With r²SCAN+rVV10, we obtain for C12H16O3S [P21] an electron mass (along b) of 1.8 m_e.